{"formula": "CsH₂Pt", "sg": "Cmcm", "case": "with the lattice vectors of FrPtH₂", "xc": "r²SCAN+D3(BJ)", "theoretical band gap [eV]": 0.00}
{"formula": "NbPt₂", "sg": "Immm", "case": "+1.5% [100]/[001] shear strain", "xc": "PBEsol", "theoretical band gap [eV]": 0.00}
{"formula": "AgAuCs₂KP₂Rb", "sg": "P1", "xc": "GW (G0W0@HSE06)", "theoretical band gap [eV]": 1.98}
{"formula": "As₃In₄N", "sg": "Pmm2", "xc": "HSE03", "theoretical band gap [eV]": 0.00}
{"formula": "rock-salt lead(II) selenide", "sg": "Fm3̄m", "case": "+0.5% (110) biaxial strain", "xc": "rev-vdW-DF2", "theoretical band gap [eV]": 0.32, "measured": "unstrained PbSe (Fm-3m): band gap = 0.27 eV (approximate)"}
{"formula": "CdCu₂O₄Zn", "sg": "I4̄2m", "xc": "LDA", "theoretical band gap [eV]": 0.00}
{"formula": "Zn3HgW2O8", "sg": "P1", "case": "+2.4% uniaxial strain along [001], other dimensions held", "xc": "r²SCAN+SOC", "theoretical band gap [eV]": 1.56}
{"formula": "Ag₃Ca₂Sc", "sg": "P4/mmm", "xc": "HSE06", "theoretical band gap [eV]": 0.00}
{"formula": "SeTaTe₃Zr", "sg": "P3m1", "xc": "HSE06+D3(BJ)", "theoretical band gap [eV]": 0.00}
{"formula": "CaGeHIn", "sg": "P3m1", "xc": "PBE0", "theoretical band gap [eV]": 1.52}
{"formula": "BaGaH₅", "sg": "F4̄3m", "xc": "PBEsol+D3", "theoretical band gap [eV]": 2.56}
{"formula": "F₆HgMo", "sg": "R3̄m", "xc": "HISS", "theoretical band gap [eV]": 1.47}
{"formula": "AlB₂LuO₆", "sg": "R3̄", "xc": "HSE06", "theoretical band gap [eV]": 7.78}
{"formula": "TaRuAgNi", "sg": "Pmmm", "xc": "HSE06", "theoretical band gap [eV]": 0.00}
{"formula": "NV₆", "sg": "P3̄1m", "case": "with the lattice vectors of Mn₆N", "xc": "r²SCAN-L", "theoretical band gap [eV]": 0.00}
{"formula": "MgO₂Sr", "sg": "P4/nmm", "xc": "DD-RSH-CAM", "theoretical band gap [eV]": 6.40}
{"formula": "GeSSb₄Te₆", "sg": "P3̄m1", "xc": "HSE06", "theoretical band gap [eV]": 0.48}
{"formula": "CNTi₂", "sg": "P3̄m1", "xc": "SCAN+rVV10", "theoretical band gap [eV]": 0.00}
{"formula": "Ga₂Zn", "sg": "Fm3̄m", "xc": "PBEsol", "theoretical band gap [eV]": 0.00}
{"formula": "Hf₂S₃Se₃Sn", "sg": "P3m1", "case": "+3% (0001) biaxial strain", "xc": "LDA", "theoretical band gap [eV]": 0.25}
{"formula": "Hg₃LaSi", "sg": "Fmm2", "xc": "HSE06", "theoretical band gap [eV]": 0.00}
{"formula": "Mg3ZnS3Te", "sg": "R3m", "xc": "HSE06", "theoretical band gap [eV]": 2.76}
{"formula": "MgZr", "sg": "P3̄m1", "xc": "AM05", "theoretical band gap [eV]": 0.00}
{"formula": "Al₃InZn₂Zr₂", "sg": "Fmmm", "xc": "r2SCAN", "theoretical band gap [eV]": 0.00}